DFT results

PBEsol gives diffusion of the interstitial Cl along the Σ7 (21-30) twin boundary in WC-type TaN (remark: not checked against measurements; a path might leave an antisite behind; the defect's lowest form includes an antisite, and might come apart; some host atoms leave their sites in the lowest form) a migration barrier in the easiest direction minus the bulk's of -0.88 eV and a migration barrier in the easiest direction minus the bulk's, plus the segregation energy of -9.28 eV.
PBEsol gives diffusion of the pair of substitutional Si and a vacancy on Ni sites along the Σ9 (221)[1-10] symmetric tilt grain boundary in CsCl-type NiAl (remark: not checked against measurements; a path might leave an antisite behind; the defect's lowest form includes an antisite, and might come apart; a lower path may exist) a migration barrier in the easiest direction minus the bulk's of -0.05 eV and a migration barrier in the easiest direction minus the bulk's, plus the segregation energy of -1.80 eV.